DFT results

With DFT (PBEsol), we obtain for the CsCl-type RuAl Σ3 (112)[1-10] symmetric tilt boundary with Co replacing Al (boundary loaded with 2.29 solute atoms per nm²) (remark: the functionals differ on the solute's moment) a Co solute magnetic moment of 0.94 μ_B.
With hybrid DFT (HSE06), we obtain for Ir_Al in cubic aluminum arsenide (remark: a charge may not be stable) a most positive stable charge of 2 e.
Calculations on Si_In in bixbyite indium oxide (charge +1, on the In site with 6 O at 2.18 Å, atom: In with 6 O at 2.11 to 2.31 Å, 3.3 Å from the defect) with PBEsol ΔSCF on r2SCAN geometries (remark: such values missed their lab check, which had only other elements) yield a ΔE_B(In 3d) relative to the same site in the perfect lattice of 0.43 eV and an In 3d XPS chemical shift vs. the mean of all indium sites in the defect-free crystal of 0.44 eV.
With HSE06 ΔSCF on r2SCAN geometries, we obtain for an O atom (of a hydroxyl; neighbours Zn at 2.10 Å (which has 4 O), In at 2.19 Å (6 O), In at 2.19 Å (5 O); H at 0.995 Å; 0.99 Å from the defect) at interstitial H (charge -1; as a hydroxyl; nearest metals In at 2.6 Å, Zn at 2.7 Å, In at 2.7 Å, In at 2.7 Å and In at 2.8 Å) in amorphous indium gallium zinc oxide with an atomic ratio of In:Ga:Zn = 2:1:2 (remark: a learned potential made the glass; it may ionize in a larger cell; metals trap two of the electrons, and in HSE06 such forms are almost never as stable as charge +1; includes a lasting rearrangement of the glass; without the cell's charged background, about 0.2 eV higher per unit of positive charge) a ΔE_B(O 1s) with respect to the pristine-film O average of 1.07 eV.